{"compound": "clean (0001) surface of ruthenium", "system": "reaction HfCl4 → HfCl3* + Cl* at a full inhibitor layer of trimethoxy(propyl)silane (bound by Si(nPr)(OMe)3 → SiC6H15O3* + ½ H2; 1.9 per nm²), supercell area of 1.57 nm²", "method": "optB88-vdW//r²SCAN+rVV10", "remark": "not checked against measurements; the inhibitors move aside, over an unknown barrier", "energy of the adsorbed products relative to the separated reactants [eV]": -1.67}
{"compound": "a parallel bilayer of SnSe2 on HfSe2 in AbC BcA stacking", "system": "sites lettered from the bottom, anions in capitals, strained to a common lattice", "method": "rev-vdW-DF2", "remark": "not checked against measurements; sensitive to the choice of valence shells", "energy difference ΔE from the AbC AbC configuration [meV per unit cell]": 20.28, "vertical distance between the nearest atomic planes of adjacent layers [angstrom]": 3.126}
{"compound": "germanium-doped Hf0.5Zr0.5O2, antipolar orthorhombic phase (Pbca), dopant concentration 6.25% of cation sites", "system": "ε_xx = ε_yy = -2% referred to the polar phase's (001) plane, this phase's own lowest-energy orientation, one SQS realization, Hf15Zr15Ge2O64", "method": "r²SCAN+rVV10", "average Bader charge of Ge [e]": 2.51, "average Bader charge of Hf [e]": 2.73, "average Bader charge of Zr [e]": 2.69, "average Bader charge of O [e]": -1.35}
{"compound": "polar orthorhombic (Pca21) ZrO2 with Ce on 6.25% of the cation sites", "system": "(001) film, -2% biaxial strain, one Zr30Ce2O64 SQS, lowest-barrier unconstrained switching path found, 32 f.u.", "method": "r²SCAN+rVV10", "transition-state cell volume normalized per cation site [Å^3]": 33.50, "calculated band gap (at the transition state) [eV]": 2.58}
{"compound": "amorphous In-Ga-O with In:Ga = 1:2", "system": "In atom (neighbours O at 2.08, 2.10, 2.11, 2.14 and 2.25 Å; nearest metal Ga at 2.98 Å; 4.78 Å from the defect) at an O vacancy holding two H (charge +1; as H2; the missing O was bonded to 4 Ga; nearest metals Ga at 1.9 Å, Ga at 2.2 Å, Ga at 2.3 Å, Ga at 2.3 Å and Ga at 3.3 Å)", "method": "r2SCAN", "remark": "not checked against measurements; a learned potential made the glass; this method's Ga and In couplings were 30 to 70% too small in two measured radicals; the isotropic part lacks core polarization; this form is never the stable one in HSE06", "¹¹⁵In isotropic hyperfine coupling constant [MHz]": 110, "¹¹⁵In HFCC (smallest-magnitude principal component) [MHz]": 107, "middle eigenvalue of the In-115 hyperfine matrix (ordered by magnitude) [MHz]": 107, "largest-magnitude principal value of the ¹¹⁵In hyperfine tensor [MHz]": 115}
{"compound": "Pca2₁ HfO2 with 3.12% Al on cation sites and 1.56% F on anion sites", "system": "stress-free, Hf31AlO63F SQS supercell, one configuration", "method": "r²SCAN+rVV10", "remark": "not checked against measurements", "average high-frequency dielectric constant ε_∞": 4.66}
{"compound": "reaction Al(C2H5)2(Cp)* → Al(C2H5)2* + (Cp)* on Al-terminated γ-TiAl(110)", "method": "RPBE//rev-vdW-DF2", "remark": "no saddle was found on the path; a reactant or product has no intact minimum; further bonds break past the saddle; the reactant is unbound in this method, so this means little", "forward barrier on the proposed reaction coordinate, measured from the adsorbed reactant [eV]": 0.19}
{"compound": "gas-phase dissociative electron attachment e⁻ + Ni(MeCp) → Ni + MeCp⁻", "method": "PBE0-D3(BJ)//ωB97X-D3(BJ)", "remark": "not checked against measurements", "thermodynamic energy threshold E_thr at 0 K [eV]": 1.00}